Simulation summary

Q: What does r2SCANh give for the neutral V_In defect (site 3 of 8) in monoclinic ordered InP₀.₃₇₅As₀.₂₅Sb₀.₃₇₅ [Cm] (48-atom host supercell) (remark: doubtful)?
A: The total spin moment m_s of the cell is 1 μ_B.

Task: estimate the TASK result for the Ir_Si defect in orthorhombic Si₂CN₄ [Aea2] (sublattice concentration 1/8).
Answer: total spin moment m_s of the cell 1 μ_B and largest atomic spin magnetic moment 0.531 μ_B

Task: estimate the DFT-r2SCAN result for a neutral Pb interstitial in PbVO3Cl [Pnma] (48-atom cell).
Answer: total spin moment m_s of the cell 2 μ_B and largest atomic spin magnetic moment 0.726 μ_B

Q: What does v2-sregTM give for the Cr_Al defect in B2 FeAl (sublattice concentration 1/16) (remark: doubtful)?
A: The total spin moment m_s of the cell is 8.81 μ_B.

Task: estimate the r2SCAN+rVV10 result for the Ta_V defect in mcbirneyite (Cu₃V₂O₈) (sublattice concentration 1/4).
Answer: total spin moment m_s of the cell 6 μ_B and largest atomic spin magnetic moment 0.700 μ_B

Q: What does DFT-HSE06 give for the Pd_Hg defect in stannite Cu₂HgGeS₄ [I4̄2m] (sublattice concentration 1/4) (remark: doubtful)?
A: The total spin moment m_s of the cell is 2 μ_B and the largest atomic spin magnetic moment is 0.776 μ_B.

Task: estimate the DFT (LDA) result for the Ge_Al defect in tetragonal ordered YSc₀.₅Al₀.₅N₂ [I4̄] (sublattice concentration 1/4) (remark: doubtful).
Answer: total spin moment m_s of the cell 0.001 μ_B and largest atomic spin magnetic moment 0.000 μ_B

Task: estimate the AM05+U result for the Co_Mg defect (6-fold site) in orthorhombic Mg₂SiO₄ [Cmc2₁] (12.5% Co doping).
Answer: total spin moment m_s of the cell 3 μ_B and largest atomic spin magnetic moment 2.733 μ_B

Q: What does DFT-PBEsol give for the Ta_Al defect in 413 MAX phase Ti₄AlN₃ (25% Ta doping) (remark: doubtful)?
A: The total spin moment m_s of the cell is 0.106 μ_B and the largest atomic spin magnetic moment is 0.017 μ_B.

Task: estimate the DFT-r2SCAN result for the Ba_Lu defect in scheelite-type LuPO₄ (sublattice concentration 1/4).
Answer: total spin moment m_s of the cell 1 μ_B and largest atomic spin magnetic moment 0.269 μ_B

Q: What does DFT-r2SCAN give for the Cl_O defect (site 2 of 3) in α-BaZrP₂O₈ (sublattice concentration 1/32)?
A: The total spin moment m_s of the cell is 1 μ_B and the largest atomic spin magnetic moment is 0.229 μ_B.

Task: estimate the WC result for Ge substituting for O (site 1 of 3) in Ta2O5 [Pmmn] (10% Ge) (remark: doubtful).
Answer: total spin moment m_s of the cell 0.003 μ_B

Q: What does DFT-PBEsol give for the Na_V defect in palmierite-type Sr₃V₂O₈ (sublattice concentration 1/4) (remark: doubtful: two programs disagree under PBEsol)?
A: The total spin moment m_s of the cell is 4 μ_B and the largest atomic spin magnetic moment is 0.932 μ_B.

Task: estimate the DFT-r2SCAN result for the Pd_Si defect in wurtzite SiC (sublattice concentration 1/24).
Answer: total spin moment m_s of the cell 2 μ_B and largest atomic spin magnetic moment 0.445 μ_B

Task: estimate the r2SCAN-L result for the Ni_Al defect in delafossite AgAlO₂ [R3̄m] (14.3% Ni doping).
Answer: total spin moment m_s of the cell 1 μ_B and largest atomic spin magnetic moment 0.907 μ_B

Q: What does r2SCAN+D3(BJ)-ATM give for the As_O defect (3-fold site) in cotunnite HfO₂ [Pnma] (sublattice concentration 1/16)?
A: The total spin moment m_s of the cell is 1 μ_B and the largest atomic spin magnetic moment is 0.383 μ_B.